DFT results

When the gas-phase reaction Si(CH3)3(N(CH3)2) + Si(OH)(OSiH3)3 → Si(OH)(CH3)3 + Si(OSiH3)3(N(CH3)2) (second reactant: a molecular model of a lone silanol; surface modeled: silica) is calculated with ωB97X-D3(BJ), the distance between the Si and N atoms of the reacting bond in the first reactant is 1.74 Å, the BO_Mayer(Si–N) of the reacting bond in reactant 1 is 1.07, the Hirshfeld charge of Si in the first reactant is 0.41 e, the length of the reacting Si–O bond in the second reactant is 1.63 Å, the second-reactant Mayer bond order for the Si–O bond that undergoes reaction is 1.34 and the Hirshfeld stockholder charge on the Si atom where the second reactant reacts is 0.61 e.
We ran rev-vdW-DF2 on the reaction CoCp(CO)2* → CoCp(CO)* + CO* on Si-terminated CoSi2(111) and found that its r(Co···C) of the scissile bond in the transition structure is 2.07 Å, its imaginary frequency of the transition state (magnitude, rigid slab) is 94 cm^-1, its net Bader charge of the adsorbate at the transition state is -1.10 e and its zero-point vibrational energy correction to the forward reaction barrier is -0.09 eV.
When the surface reaction MoI2_ads → MoI_ads + I_ads on Mo(110) with 10.7 × 10¹⁴ cm⁻² of preadsorbed N (lateral cell area: 1.12 nm²) is calculated with RPBE//rev-vdW-DF2 (remark: the layer rearranges into a lower form than its reference; the surface itself rearranges; the layer has a lower arrangement that the search missed; the barrier may be too high, as the path starts above the reactants' lowest state; the layer rearranges into a higher form than its reference, and a lower one may exist), the activation energy of the reverse reaction from the separately adsorbed products is 2.24 eV.
We ran scalar-relativistic PBE0 on the Sc–Cs pair (neutral atoms, isolated) (most stable electronic state found, E = 0 for the dissociated atoms) (remark: not checked against measurements) and found that its E_int at R = 2 Å is 5.464 eV, its E_int at R = 2.2 Å is 2.604 eV, its E_int at R = 2.4 Å is 1.205 eV, its E_int at R = 2.6 Å is 0.499 eV, its E_int at R = 2.8 Å is 0.112 eV and its E_int at R = 3 Å is -0.108 eV.
When the gas-phase reaction TeMe(OiPr) → TeMe + OiPr is calculated with a collision-limit estimate on ωB97M-V//PBE0-D3(BJ) (remark: not checked against measurements; spin-orbit coupling is treated only roughly), the log₁₀ of the upper-bound high-pressure-limit rate coefficient in s⁻¹ at 200 °C is -4.9, the log₁₀ of the upper-bound high-pressure-limit rate coefficient in s⁻¹ at 300 °C is -0.8 and the log₁₀ of the upper-bound high-pressure-limit rate coefficient in s⁻¹ at 400 °C is 2.1.
When the reaction Si-O + H2O → Si-OH + H-O of one molecule with one Si-O bond in low-k organosilicate glass (SiCOH) with a 1:3 CH3:Si ratio (Si30C10O55H30 supercell) (for one 1.62 Å Si–O bond chosen for its low-energy transition state, attacked Si coordinated by 4 O, leaving O by 2 Si, Si–O–Si angle 122°) is calculated with transition-state theory on r²SCAN+rVV10 (remark: not checked against measurements; the glass is a bond-switching model; no tunnelling or back reaction), the log10 of the pre-exponential factor in s⁻¹ at 900 °C, including the zero-point contribution is 11.2.
When the gas-phase ligand exchange Ru(C2H5)Cp(CO)2 + AlH(CH3)2 → RuHCp(CO)2 + Al(C2H5)(CH3)2 is calculated with transition-state theory with Eckart tunneling on ωB97M-V//ωB97X-D3(BJ) (remark: not checked against measurements), the log10 per-collision reaction probability (HPL, 100 °C) is -22.0, the log10 per-collision reaction probability (HPL, 200 °C) is -18.7, the log10 per-collision reaction probability (HPL, 300 °C) is -16.5 and the log10 per-collision reaction probability (HPL, 400 °C) is -15.0.
When a Mo atom (bonded to 3 O at 2.05 to 2.25 Å and 7 Mo at 2.60 to 3.19 Å; in the electrode's outer plane) in a stack of Mo(110)/m-HfO2(010)/Mo(110) stack with 5.6 extra O atoms per nm² is calculated with DFT (r2SCAN) (remark: one small model of the interface), the ground-state Bader charge of Mo is 0.75 e.
We ran a collision-limit estimate on ωB97M-V//PBE0-D3(BJ) with Lindemann falloff on the gas-phase reaction RuO2 → RuO + O (remark: not checked against measurements; spin-orbit coupling is treated only roughly; the products need a change of spin) and found that its lg(k_upper / s⁻¹) at 300 °C, 100 Pa of N2 is -36.8.
We ran ωB97M-V//r²SCAN+rVV10 on the reaction [C4H12NSi]* + Ru(tmm)(CO)3 → [C4H12NSi]Ru(tmm)(CO)2* + CO (Ru(tmm)(CO)3 = tricarbonyl(trimethylenemethane)ruthenium) at a full inhibitor layer of bis(dimethylamino)dimethylsilane (bound by SiMe2(NMe2)2 + H* → SiC4H12N* + C2H7N; 1.8 per nm²) on a-Al2O3 with an OH site density of 7.2 sites/nm² (slab cell with a surface area of 1.11 nm²) (remark: not checked against measurements; an unconfirmed saddle; one patch of a glass that a learned potential made; the slab has a lower form) and found that its ΔE‡ relative to the separated reactants is 1.38 eV and its ΔE‡ (from the adsorbed state) is 1.98 eV.
We ran DFT (r2SCAN) on an O atom (neighbours Ga at 1.87 Å (which has 4 O), Ga at 1.89 Å (4 O), Zn at 1.90 Å (4 O); 2.84 Å from the defect) at an O vacancy holding one H (charge +1; as H on metal; the missing O was bonded to 3 Ga; nearest metals Ga at 1.7 Å, Ga at 2.0 Å, Ga at 2.7 Å, Zn at 3.2 Å and Zn at 3.2 Å) in a-GaZnO (Ga:Zn = 1:1) (remark: such values missed their lab check; a learned potential made the glass) and found that its C_Q (e²qQ/h) of ¹⁷O is 5.77 MHz and its EFG tensor asymmetry is 0.24.
When P at the Hf position (PHf) in baddeleyite-type hafnia (net spin moment: 0 μB for charge +1, 1 μB for charge 0, metastable defect configuration for charge 0) is calculated with HISS + one-dimensional multiphonon theory with HSE06 coupling (remark: one charge is never the lowest (negative U); from an extrapolated curve; near or past the s-wave limit, so it only shows fast capture; such values missed their lab check badly, and real capture can be far faster), the direct nonradiative multiphonon electron capture cross section at T = 300 K, initial charge state +1 is 1.4e-13 cm².
When a C atom (in a molecule with no bond to the surface; bonded to 3 H and C; one of 3 alike) of intact adsorbed (3-aminopropyl)triethoxysilane on α-cristobalite SiO2(101) surface with 4.9 single silanol groups per nm² (at a coverage of 0.61/nm²) is calculated with r²SCAN on r²SCAN+rVV10 geometries, the ground-state Bader charge of C is -0.01 e, the Bader charge of C with the core hole (hole charge included) is -1.12 e, the change in adsorbate Bader electron population from the ground state to the core-hole state (overestimates electron transfer) is 0.04 and the initial-state C 1s CLS range over like atoms (max − min) is 0.42 eV.
When the gas-phase ion-pair formation e⁻ + ZrMe2 → ZrMe⁺ + CH3⁻ + e⁻ is calculated with PBE0-D3(BJ)//ωB97X-D3(BJ) (remark: not checked against measurements; a ground state's spin is unsure), the thermochemical onset at 0 K is 9.23 eV.
We ran r²SCAN+rVV10 on the reaction GaMe3 → GaMe2* + Me* (GaMe3 = trimethylgallium) on bare TiN(100) slab (slab cell with a surface area of 1.16 nm²) (remark: the saddle may be that of another motion) and found that its d_TS(Ga–C) of the bond cleaved in the reaction is 3.66 Å and its minimum possible magnitude of the transition state's imaginary frequency is 30 cm^-1.
When the elementary step Al(CH3CH(CH2)CH3)3* + IrCl(CO)3* → Al(CH3CH(CH2)CH3)3Cl* + Ir(CO)3* on IrAl(110) with mixed Al/Ir termination is calculated with harmonic transition-state theory on optB88-vdW//rev-vdW-DF2 (remark: the same calculation in rev-vdW-DF2 missed its lab check on barriers; only an estimate, as no saddle converged), the 200 °C forward rate constant per site at unit coverages, log10(k/s⁻¹) is 10.6, the 300 °C forward rate constant per site at unit coverages, log10(k/s⁻¹) is 10.9 and the 400 °C forward rate constant per site at unit coverages, log10(k/s⁻¹) is 11.1.
When the C–O complex (CSi–OC) in beta-silicon carbide (global-minimum configuration found for each charge state) is calculated with hybrid DFT (HSE06) (remark: not checked against measurements), the E_f(strained) − E_f(unstrained) for q = +1 at E_F = E_VBM, hydrostatic ΔV/V_0 = -1.5% is -183 meV, the E_f(strained) − E_f(unstrained) for q = +1 at E_F = E_VBM, hydrostatic ΔV/V_0 = +1.5% is 174 meV, the formation energy shift for q = +1 at E_F = E_V under -2% in-plane biaxial strain on (001), energetically preferred orientation is -264 meV, the formation energy shift for q = +1 at E_F = E_V under +2% in-plane biaxial strain on (001), energetically preferred orientation is 435 meV, the strain-induced shift in formation energy for the lowest-energy defect orientation, uniaxial stress along [110], -1% strain, q = +1, E_F = E_VBM is -106 meV and the strain-induced shift in formation energy for the lowest-energy defect orientation, uniaxial stress along [110], +1% strain, q = +1, E_F = E_VBM is 30 meV.
We ran HSE06 on r²SCAN geometries on a Ga atom (bonded to 4 O; to 5 O without the defect; 2.44 Å from the defect) at interstitial H (charge -1; as a hydroxyl; nearest metals Ga at 2.3 Å, Ga at 2.4 Å, Ga at 3.0 Å, Ga at 3.0 Å and Ga at 3.1 Å) in amorphous InGaZnO4 of low density (5.53 g/cm³) (remark: such values missed their lab check; a learned potential made the glass; metals trap two of the electrons, and in HSE06 such forms are almost never as stable as charge +1; includes a lasting rearrangement of the glass; the sign means little, as η is near 1) and found that its C_Q (e²qQ/h) of ⁷¹Ga is 25.6 MHz.
When the Al-terminated θ-CuAl2(110) / one sheet of graphene / Al-terminated θ-CuAl2(110) junction (listed from the bottom up, matched at 1:4:1 surface cells, strained by up to 1.3%, each crystal's close-packed rows turned from the last one's by 28° then 28°, taking the sheet's zigzag rows) is calculated with rev-vdW-DF2 (remark: the same calculation in r2SCAN missed its lab check; an idealized interface), the work of adhesion (between the graphene and the upper CuAl2) is 0.38 J/m².
When the gas-phase oxidative-addition pathway from RhCl3 + H2 to RhH2Cl3 is calculated with ωB97M-V on a saddle from the learned potential OrbMol-v2 (remark: not checked against measurements; DFT didn't confirm this saddle; a ground state's spin is unsure; a far lower saddle may exist), the E_el(TS) − E_el(separated reactants) for singlet step 1 of 2 is -2.7 kJ/mol.
We ran r²SCAN+rVV10 on t-PbTiO3(001) (space group P4mm) between Ir-terminated IrAl(001) electrodes in short circuit (t_FE = 17 cation layers, PbO-terminated, IrAl (CsCl type) strained to the FE lattice, sharp interfaces, single domain, layer index starting at the interface at the tail of P) (remark: not checked against measurements; the electrode is strained by up to 8.3%) and found that its cation–anion polar displacement along the film normal in cation plane 1 is 0.57 Å, its cation–anion polar displacement along the film normal in cation plane 2 is 0.34 Å, its cation–anion polar displacement along the film normal in cation plane 3 is 0.47 Å, its cation–anion polar displacement along the film normal in cation plane 4 is 0.34 Å, its cation–anion polar displacement along the film normal in cation plane 5 is 0.47 Å and its cation–anion polar displacement along the film normal in cation plane 6 is 0.34 Å.
When the reactant complex (RC) of the oxidative addition Mo(CO)5(g) + HI(g) → MoHI(CO)5(g) (in the singlet electronic state) is calculated with ωB97M-V//ωB97X-D3(BJ) (remark: not checked against measurements), the enthalpy at 298 K with respect to the infinitely separated reactants is -69.9 kJ/mol.
We ran DFT (r2SCAN) on interstitial K at the 90° Shockley partial in Si (space group Fd-3m) (Burgers vector 1/6⟨112⟩, line along ⟨110⟩, glide plane (111), core structure: glide set, with the double-period reconstruction, one defect per 15.4 Å of line) and found that its K nearest-neighbour distance at the dislocation core (q = +1) is 2.77 Å, its Löwdin atomic charge of K at the dislocation core (defect charge state +1) is 0.83 e, its distance r from the core center, most stable site, charge state +1 is 1.9 Å and its excess Voronoi volume of its most stable site in the clean dislocation core, for charge state +1 is 3.4 %.
When gaseous GeO2 (name: germanium dioxide) is calculated with CCSD(T)//ωB97X-D3(BJ), the vertical ionization potential is 12.04 eV.
When one Sr atom on free-standing monolayer 1H-MoS2 with two neighbouring S vacancies in the upper face is calculated with RPBE on r²SCAN+rVV10 geometries (remark: not checked against measurements), the E_a for penetration of the sheet from above, from the landing site is 8.10 eV and the penetration barrier from below, relative to the landing site is 7.21 eV.
We ran transition-state theory on r²SCAN+rVV10 on the reaction Ti-O + H2O → Ti-OH + H-O of one molecule with one Ti-O bond in amorphous phase of TiO2 (at a typical 1.92 Å bond making Ti–O–Ti angles of 97° and 155°, target Ti bonded to 6 O, leaving O to 3 Ti) (remark: not checked against measurements; a learned potential made the glass; other bonds change too; rough, as the saddle's unstable mode wasn't resolved; the attacked bond doesn't fully break; a higher saddle may lie on the way; no tunnelling or back reaction) and found that its log10 of the pre-exponential factor in s⁻¹ at 25 °C, including the zero-point contribution is 13.5, its log10 of the pre-exponential factor in s⁻¹ at 400 °C, including the zero-point contribution is 13.3 and its log10 of the pre-exponential factor in s⁻¹ at 900 °C, including the zero-point contribution is 13.3.
When polar Pca2₁ Hf0.5Zr0.5O2 containing Mg on 3.12% of cation sites together with compensating O-site vacancies on 1.56% of O sites ((111) thin film, in-plane biaxial strain +3%, one Zr16Hf15MgO63 quasirandom supercell, homogeneous ferroelectric switching along the polar/spacer layer-exchange path) is calculated with DFT-PBEsol (remark: the same calculation in r2SCAN+rVV10 missed its lab check; another path to the same state is lower; real films switch at far lower fields), the intrinsic coercive field for forward switching, from the steepest slope of the energy path is 11.5 MV/cm and the intrinsic switching field from the maximum slope of the energy path, backward is 10.1 MV/cm.
We ran ωB97M-V/C-PCM//B3LYP-D4 on the aqueous oxidation of the Ge-Si bond of Ge(SiH3)(OH)2-SiH3 (a cluster model of SiGe) by H2O2 (2 further explicit waters, etchant at 1 mol/L, an alternative to the lowest path found, multistep oxidation) (remark: this method missed its lab check; ωB97M-V's barriers for Ge and SiGe are far above those from measured etch rates) and found that its ΔG‡(25 °C, largest rise from reactants or any earlier minimum) is 82.3 kJ/mol.
We ran CCSD(T)//ωB97X-D3(BJ) on gaseous GaMe2(vinyl) (name: dimethyl(vinyl)gallium) (remark: not checked against measurements) and found that its vertical ionization potential is 9.69 eV and its IE_ad is 8.73 eV.
When an Al atom (bonded to 4 O at 1.81 to 1.97 Å; 1.6 Å from the defect's centre; 2.0 Å into the amorphous Al2O3 from the interface) at an O vacancy (charge 0; 0.3 Å into the amorphous Al2O3 from the interface) in a stack of all-amorphous ZrO2-on-Al2O3 stack is calculated with PBEsol ΔSCF on HSE06 geometries (remark: atoms' shifts narrowly missed their lab check; one small model of the interface; the frozen core made Al's shifts 12% off in test molecules), the Al 2p chemical shift from the average binding energy in the bulk-like region of the amorphous Al2O3 in the absence of the defect is -0.53 eV, the Al 2p core-level shift in the initial-state approximation, relative to the average for atoms inside the amorphous Al2O3 in the absence of the defect is 0.34 eV and the Al 2p final-state shift, referenced to the mean peak position in the interior of the pristine amorphous Al2O3 is -0.87 eV.
When V on Al's site in wurtzite AlN (space group P63mc) (neutral, 2 unpaired electrons, 1e20 defects/cm³, averaged over directions) is calculated with r²SCAN + T-matrix and Boltzmann transport (remark: this method missed its lab check; leaves out scattering by the defect's spin or reorientation), the LTC at 300 K with the defect modelled solely by its mass difference ΔM is 246 W/mK and the κ_lat at 300 K with the defect modeled as a pure force-constant perturbation is 251 W/mK.
When gaseous LiBr is calculated with PBE0-D3(BJ), the d_Li-Br (central atom-ligand bond) is 2.170 Å, the IAO partial charge of the central Li atom is 0.86 e and the central-atom Li charge from Bader charge analysis is 0.92 e.